DFT results

Compound; Symmetry; System; Functional; Remark; Heat of solution of bulk beryllium at the Al-rich limit [eV]; Heat of solution of bulk beryllium at the Sc-rich limit [eV]
cubic Al3Sc (scandium trialuminide); #221; substitutional Be on the Sc site, chemical-potential range limited by precipitation of the pure elements or by vacancies forming spontaneously, without other compounds as competing phases; r²SCAN; not checked against measurements; 1.65; 3.62